Q: What does r²SCAN give for V_O–N complex near the a-HfO₂/a-In₃GaZn₂O₈ interface (a-In₃GaZn₂O₈ side of interface 1, d = 2.9 Å) (remark: one site in one model; the glass itself may hold the carrier; includes a wider rearrangement of the stack; its depth differs with its charge; the same calculation in HSE06 missed its lab check)?
A: The transition level above valence band of amorphous In3GaZn2O8 (+4/+3) is 0.21 eV.

Q: What does ωB97X-D3(BJ) give for gaseous Y(allyl)3 (name: tris(allyl)yttrium)?
A: The Hirshfeld charge on the Y atom is 0.56 e and the Hirshfeld charge on each allyl ligand is -0.19 e.